Computed values

formula	system	functional	remark	core-level O 1s binding energy (from the vacuum level of the adsorbate-free surface, calibrated to one measured line) [eV]	core-level O 1s binding-energy shift (relative to the substrate's own line) [eV]	initial-state part of the O 1s shift (relative to the substrate's own line) [eV]	final-state (screening) part of the O 1s shift (relative to the substrate's own line) [eV]
hydroxylated α-cristobalite SiO2(101) (single silanols, 4.9 OH/nm²)	surface O atom (bonded to Si, and to V of the adsorbate; 0.1 Å above the adsorbate-free surface's top heavy atom) beside the adsorbed product of the step O-H* + VOCl3 → O-VOCl2* + HCl, coverage 0.61 per nm²	r2SCAN ΔSCF on r2SCAN+rVV10 geometries	its lab check passed, but had no case like this; the product may have lower forms	537.93	-0.04	0.95	-0.99